Simulation summary

The reaction F* + H* → HF(g) (recombinative desorption) at the two atoms of one dimer (Ge-F and Sn-H) on otherwise Cl-saturated Ge(001)(2×1) (2.56 nm² cell) was studied in r2SCAN+rVV10 (remark: not checked against measurements), where its ΔE_rxn (separated products) equals 1.20 eV, its surface reaction energy excluding product desorption equals 0.56 eV and its energy required to desorb the gaseous product equals 0.64 eV.

the reaction Si2H6* → SiH3SiH2* + H* on Ir(211) precovered with 12.8 F per nm² (1.09 nm² cell) was studied in rev-vdW-DF2 (remark: not checked against measurements; the layer rearranges into a higher form than its reference, and a lower one may exist; a pose with a barely broken bond is lower; an adsorbed state may be short-lived; it may split as it lands; an adsorbate has partly split), where its reaction energy at infinite separation of the adsorbed species equals -1.18 eV.

Within RPBE//r2SCAN+rVV10, the reaction C2H5* + H* → C2H6(g) (recombinative desorption) at two neighbouring top atoms (N-C2H5 and N-H) on otherwise H-covered GaN(000-1) (H on three top atoms in four, 1.05 nm² cell) (remark: not checked against measurements) is found to have a ΔE_rxn (separated products) of 3.04 eV.

the TaF5* → TaF4* + F* step on Al-terminated Al3Ta(110) at a C2H5 precoverage of 2.9 nm⁻² (1.4 nm² cell) was studied in optB88-vdW//rev-vdW-DF2 (remark: this method puts whole depositions too far uphill), where its reaction energy at infinite separation of the adsorbed species equals -0.10 eV.

the reaction SiH3CH3* → SiH2CH3* + H* on Si-terminated PtSi(011) (axes b < a < c) precovered with 3.8 CH2CHCH2 per nm² (1.58 nm² cell) was studied in r2SCAN+rVV10//rev-vdW-DF2 (remark: not checked against measurements), where its reaction energy at infinite separation of the adsorbed species equals -0.45 eV.

Within rev-vdW-DF2//r2SCAN+rVV10, the reaction (O)2ZrCl2* + H2O → (O)2ZrCl(OH)* + HCl (co-reactant's ligand exchange; following O-H* + ZrCl4 → O-ZrCl3* + HCl and then O-H* + O-ZrCl3* → (O)2ZrCl2* + HCl; the grafted Zr is bonded to two O and one OH of the surface) on amorphous SiO2 with 4.1 OH per nm² (1.45 nm² cell) (remark: not checked against measurements; one patch of a glass that a learned potential made) is found to have a reaction energy after byproduct desorption, relative to the separated reactants of 0.37 eV, an E(separated products) − E(separated reactants) at the best site found of 0.24 eV, a ΔE_rxn from separated reactants to products still adsorbed on the surface of -0.15 eV and a ΔE_des (gaseous product) of 0.52 eV.

Al(CH3CH(CH2)CH3)Cl2* decomposition to Al(CH3CH(CH2)CH3)Cl* + Cl* over the Al/Ru-terminated (110) surface of RuAl was studied in rev-vdW-DF2 (remark: this method puts whole depositions too far uphill), where its reaction energy at infinite separation of the adsorbed species equals 0.12 eV.

the reaction Ni(tmeda)Cl2* + Al(CH3)2* → Ni(tmeda)Cl* + Al(CH3)2Cl* on Ni(111) (tmeda: tetramethylethylenediamine) was studied in rev-vdW-DF2 (remark: this method puts whole depositions too far uphill; a bond is so stretched that an adsorbate may be little more than its pieces; a pose with a barely broken bond is lower), where its reaction energy at infinite separation of the adsorbed species equals -0.92 eV.